{"compound": "AuLaCaGe", "space_group": "F-43m, No. 216", "method": "r2SCAN", "plasma frequency [eV]": 1.39, "rms Fermi velocity [×10⁵ m/s]": 4.50, "resistivity times mean free path [×10⁻¹⁶ Ω m²]": 129}
{"compound": "RuCu5Zn6", "space_group": "Immm", "method": "r2SCAN", "plasma frequency [eV]": 5.20, "rms Fermi velocity [×10⁵ m/s]": 6.47, "resistivity times mean free path [×10⁻¹⁶ Ω m²]": 12.5, "lowest plasma frequency [eV]": 3.92, "highest plasma frequency [eV]": 6.31, "resistivity times mean free path along best axis [×10⁻¹⁶ Ω m²]": 8.91}
{"compound": "Bi₃Te₂Se₂", "space_group": "C2/m, No. 12", "method": "r2SCAN+rVV10", "plasma frequency [eV]": 2.78, "rms Fermi velocity [×10⁵ m/s]": 5.34, "resistivity times mean free path [×10⁻¹⁶ Ω m²]": 36.0, "lowest plasma frequency [eV]": 1.58, "highest plasma frequency [eV]": 3.38, "resistivity times mean free path along best axis [×10⁻¹⁶ Ω m²]": 25.3}
{"compound": "Pt₂TmB", "space_group": "P6₂22, No. 180", "method": "r2SCAN", "plasma frequency [eV]": 1.65, "rms Fermi velocity [×10⁵ m/s]": 2.85, "resistivity times mean free path [×10⁻¹⁶ Ω m²]": 61.2, "lowest plasma frequency [eV]": 1.34, "highest plasma frequency [eV]": 2.15, "resistivity times mean free path along best axis [×10⁻¹⁶ Ω m²]": 47.1}
{"compound": "Ga₃MoTi₄", "space_group": "I4/mmm, No. 139", "method": "r2SCAN", "plasma frequency [eV]": 2.34, "rms Fermi velocity [×10⁵ m/s]": 2.38, "resistivity times mean free path [×10⁻¹⁶ Ω m²]": 22.5, "lowest plasma frequency [eV]": 2.21, "highest plasma frequency [eV]": 2.40, "resistivity times mean free path along best axis [×10⁻¹⁶ Ω m²]": 21.2}
{"compound": "AlGa₂Sr₃", "space_group": "P2₁/c, No. 14", "method": "r2SCAN", "plasma frequency [eV]": 1.70, "rms Fermi velocity [×10⁵ m/s]": 2.56, "resistivity times mean free path [×10⁻¹⁶ Ω m²]": 47.2, "lowest plasma frequency [eV]": 1.40, "highest plasma frequency [eV]": 1.85, "resistivity times mean free path along best axis [×10⁻¹⁶ Ω m²]": 40.2}
{"compound": "Tb2Ni2Zn", "space_group": "Immm", "method": "r2SCAN", "plasma frequency [eV]": 3.85, "rms Fermi velocity [×10⁵ m/s]": 4.31, "resistivity times mean free path [×10⁻¹⁶ Ω m²]": 15.3, "lowest plasma frequency [eV]": 2.94, "highest plasma frequency [eV]": 5.12, "resistivity times mean free path along best axis [×10⁻¹⁶ Ω m²]": 9.66}
{"compound": "Bi₂Ba₇AsO₂", "space_group": "I4/mmm, No. 139", "method": "r2SCAN+rVV10", "plasma frequency [eV]": 1.79, "rms Fermi velocity [×10⁵ m/s]": 3.26, "resistivity times mean free path [×10⁻¹⁶ Ω m²]": 52.3, "lowest plasma frequency [eV]": 1.12, "highest plasma frequency [eV]": 2.05, "resistivity times mean free path along best axis [×10⁻¹⁶ Ω m²]": 40.5}
{"compound": "Ca3InBi2N", "space_group": "Immm", "method": "r2SCAN+rVV10", "plasma frequency [eV]": 1.51, "rms Fermi velocity [×10⁵ m/s]": 4.78, "resistivity times mean free path [×10⁻¹⁶ Ω m²]": 109, "lowest plasma frequency [eV]": 1.24, "highest plasma frequency [eV]": 1.71, "resistivity times mean free path along best axis [×10⁻¹⁶ Ω m²]": 87.5}
{"compound": "Th₃Ce₅N₈", "space_group": "R-3m, No. 166", "method": "r2SCAN", "plasma frequency [eV]": 3.61, "rms Fermi velocity [×10⁵ m/s]": 3.38, "resistivity times mean free path [×10⁻¹⁶ Ω m²]": 18.7, "lowest plasma frequency [eV]": 3.55, "highest plasma frequency [eV]": 3.74, "resistivity times mean free path along best axis [×10⁻¹⁶ Ω m²]": 17.7}
{"compound": "2H-Au", "method": "r2SCAN", "plasma frequency [eV]": 9.11, "rms Fermi velocity [×10⁵ m/s]": 14.2, "resistivity times mean free path [×10⁻¹⁶ Ω m²]": 8.46, "lowest plasma frequency [eV]": 8.99, "highest plasma frequency [eV]": 9.17, "resistivity times mean free path along best axis [×10⁻¹⁶ Ω m²]": 8.22, "expt.": "Au (Fm-3m): plasma energy = 8.6 eV (Drude fit to optical data)"}
{"compound": "Ga₄PtNiY₂", "space_group": "Amm2, No. 38", "method": "r2SCAN", "plasma frequency [eV]": 3.99, "rms Fermi velocity [×10⁵ m/s]": 5.45, "resistivity times mean free path [×10⁻¹⁶ Ω m²]": 17.9, "lowest plasma frequency [eV]": 3.06, "highest plasma frequency [eV]": 4.89, "resistivity times mean free path along best axis [×10⁻¹⁶ Ω m²]": 12.0}
{"compound": "GdPd2In", "space_group": "Fm-3m", "method": "r2SCAN", "plasma frequency [eV]": 5.39, "rms Fermi velocity [×10⁵ m/s]": 6.46, "resistivity times mean free path [×10⁻¹⁶ Ω m²]": 11.4}
{"compound": "ZrSc₂YSb₂", "space_group": "I4mm, No. 107", "method": "r2SCAN", "plasma frequency [eV]": 2.53, "rms Fermi velocity [×10⁵ m/s]": 2.75, "resistivity times mean free path [×10⁻¹⁶ Ω m²]": 22.4, "lowest plasma frequency [eV]": 1.64, "highest plasma frequency [eV]": 2.87, "resistivity times mean free path along best axis [×10⁻¹⁶ Ω m²]": 17.8}
{"compound": "Pb₂Mg₃Ra", "space_group": "C2/m, No. 12", "method": "r2SCAN", "plasma frequency [eV]": 1.91, "rms Fermi velocity [×10⁵ m/s]": 4.14, "resistivity times mean free path [×10⁻¹⁶ Ω m²]": 63.0, "lowest plasma frequency [eV]": 1.53, "highest plasma frequency [eV]": 2.39, "resistivity times mean free path along best axis [×10⁻¹⁶ Ω m²]": 49.6}
{"compound": "La₄SiPTe₂", "space_group": "P2/m, No. 10", "method": "r2SCAN+rVV10", "plasma frequency [eV]": 3.04, "rms Fermi velocity [×10⁵ m/s]": 5.97, "resistivity times mean free path [×10⁻¹⁶ Ω m²]": 32.0, "lowest plasma frequency [eV]": 2.78, "highest plasma frequency [eV]": 3.19, "resistivity times mean free path along best axis [×10⁻¹⁶ Ω m²]": 29.8}
{"compound": "SrLa5N6", "space_group": "C2/m", "method": "r2SCAN", "plasma frequency [eV]": 2.18, "rms Fermi velocity [×10⁵ m/s]": 2.10, "resistivity times mean free path [×10⁻¹⁶ Ω m²]": 23.6, "lowest plasma frequency [eV]": 1.94, "highest plasma frequency [eV]": 2.43, "resistivity times mean free path along best axis [×10⁻¹⁶ Ω m²]": 19.6}
{"compound": "PdNb₂Ti", "space_group": "P4mm, No. 99", "method": "r2SCAN", "plasma frequency [eV]": 4.41, "rms Fermi velocity [×10⁵ m/s]": 3.99, "resistivity times mean free path [×10⁻¹⁶ Ω m²]": 10.8, "lowest plasma frequency [eV]": 3.37, "highest plasma frequency [eV]": 4.85, "resistivity times mean free path along best axis [×10⁻¹⁶ Ω m²]": 9.11}
{"compound": "Zn₂ScLa₆", "space_group": "C2/m, No. 12", "method": "r2SCAN", "plasma frequency [eV]": 2.54, "rms Fermi velocity [×10⁵ m/s]": 2.61, "resistivity times mean free path [×10⁻¹⁶ Ω m²]": 21.4, "lowest plasma frequency [eV]": 2.27, "highest plasma frequency [eV]": 2.73, "resistivity times mean free path along best axis [×10⁻¹⁶ Ω m²]": 19.5}
{"compound": "MnSc₃C₄", "space_group": "Immm, No. 71", "method": "r2SCAN", "plasma frequency [eV]": 2.56, "rms Fermi velocity [×10⁵ m/s]": 3.51, "resistivity times mean free path [×10⁻¹⁶ Ω m²]": 27.6, "lowest plasma frequency [eV]": 1.29, "highest plasma frequency [eV]": 3.03, "resistivity times mean free path along best axis [×10⁻¹⁶ Ω m²]": 19.1}
{"compound": "Pd₃NiTiZr₂As₄", "space_group": "Pm, No. 6", "method": "r2SCAN", "plasma frequency [eV]": 1.08, "rms Fermi velocity [×10⁵ m/s]": 2.23, "resistivity times mean free path [×10⁻¹⁶ Ω m²]": 105, "lowest plasma frequency [eV]": 0.82, "highest plasma frequency [eV]": 1.30, "resistivity times mean free path along best axis [×10⁻¹⁶ Ω m²]": 74.0}
{"compound": "Pd₄RuTi₃", "space_group": "P4/mmm, No. 123", "method": "r2SCAN", "plasma frequency [eV]": 3.66, "rms Fermi velocity [×10⁵ m/s]": 4.09, "resistivity times mean free path [×10⁻¹⁶ Ω m²]": 16.4, "lowest plasma frequency [eV]": 2.54, "highest plasma frequency [eV]": 4.11, "resistivity times mean free path along best axis [×10⁻¹⁶ Ω m²]": 13.7}
{"compound": "In₅Mg₂", "space_group": "P4/mbm, No. 127", "method": "r2SCAN", "plasma frequency [eV]": 7.51, "rms Fermi velocity [×10⁵ m/s]": 11.3, "resistivity times mean free path [×10⁻¹⁶ Ω m²]": 10.5, "lowest plasma frequency [eV]": 7.28, "highest plasma frequency [eV]": 7.94, "resistivity times mean free path along best axis [×10⁻¹⁶ Ω m²]": 9.42}
{"compound": "SrLaZn4", "space_group": "P6/mmm", "method": "r2SCAN", "plasma frequency [eV]": 4.02, "rms Fermi velocity [×10⁵ m/s]": 3.87, "resistivity times mean free path [×10⁻¹⁶ Ω m²]": 13.8, "lowest plasma frequency [eV]": 2.81, "highest plasma frequency [eV]": 4.50, "resistivity times mean free path along best axis [×10⁻¹⁶ Ω m²]": 11.7}
{"compound": "Al₃Pd₂Mg₂", "space_group": "C2/m, No. 12", "method": "r2SCAN", "plasma frequency [eV]": 5.49, "rms Fermi velocity [×10⁵ m/s]": 8.68, "resistivity times mean free path [×10⁻¹⁶ Ω m²]": 15.3, "lowest plasma frequency [eV]": 4.04, "highest plasma frequency [eV]": 6.82, "resistivity times mean free path along best axis [×10⁻¹⁶ Ω m²]": 10.7}
{"compound": "SrYIrO6", "space_group": "P-31c", "method": "r2SCAN", "plasma frequency [eV]": 0.95, "rms Fermi velocity [×10⁵ m/s]": 1.03, "resistivity times mean free path [×10⁻¹⁶ Ω m²]": 59.5, "lowest plasma frequency [eV]": 0.82, "highest plasma frequency [eV]": 1.17, "resistivity times mean free path along best axis [×10⁻¹⁶ Ω m²]": 39.7}
{"compound": "Ga₄Ir₂RuSr", "space_group": "R-3m, No. 166", "method": "r2SCAN", "plasma frequency [eV]": 3.67, "rms Fermi velocity [×10⁵ m/s]": 4.94, "resistivity times mean free path [×10⁻¹⁶ Ω m²]": 21.7, "lowest plasma frequency [eV]": 1.31, "highest plasma frequency [eV]": 4.40, "resistivity times mean free path along best axis [×10⁻¹⁶ Ω m²]": 16.1}
{"compound": "LaMg10Ag2", "space_group": "Fmmm", "method": "r2SCAN", "plasma frequency [eV]": 3.98, "rms Fermi velocity [×10⁵ m/s]": 5.40, "resistivity times mean free path [×10⁻¹⁶ Ω m²]": 18.4, "lowest plasma frequency [eV]": 3.66, "highest plasma frequency [eV]": 4.54, "resistivity times mean free path along best axis [×10⁻¹⁶ Ω m²]": 15.8}
{"compound": "CuPt₃La₂As₄", "space_group": "P-4m2, No. 115", "method": "r2SCAN", "plasma frequency [eV]": 3.45, "rms Fermi velocity [×10⁵ m/s]": 5.64, "resistivity times mean free path [×10⁻¹⁶ Ω m²]": 25.6, "lowest plasma frequency [eV]": 2.28, "highest plasma frequency [eV]": 3.90, "resistivity times mean free path along best axis [×10⁻¹⁶ Ω m²]": 20.3}
{"compound": "Au₅Ba₁₂O₂", "space_group": "C2/m, No. 12", "method": "r2SCAN", "plasma frequency [eV]": 1.71, "rms Fermi velocity [×10⁵ m/s]": 2.47, "resistivity times mean free path [×10⁻¹⁶ Ω m²]": 44.7, "lowest plasma frequency [eV]": 1.23, "highest plasma frequency [eV]": 1.98, "resistivity times mean free path along best axis [×10⁻¹⁶ Ω m²]": 32.9}
{"compound": "Ga₃PdBa₂Ge₄", "space_group": "P-4m2, No. 115", "method": "r2SCAN", "plasma frequency [eV]": 3.89, "rms Fermi velocity [×10⁵ m/s]": 6.49, "resistivity times mean free path [×10⁻¹⁶ Ω m²]": 26.1, "lowest plasma frequency [eV]": 1.21, "highest plasma frequency [eV]": 4.68, "resistivity times mean free path along best axis [×10⁻¹⁶ Ω m²]": 18.8}
{"compound": "Zn₁₆AgHf₂", "space_group": "R3m, No. 160", "method": "r2SCAN", "plasma frequency [eV]": 4.03, "rms Fermi velocity [×10⁵ m/s]": 6.56, "resistivity times mean free path [×10⁻¹⁶ Ω m²]": 20.8, "lowest plasma frequency [eV]": 3.98, "highest plasma frequency [eV]": 4.12, "resistivity times mean free path along best axis [×10⁻¹⁶ Ω m²]": 20.7}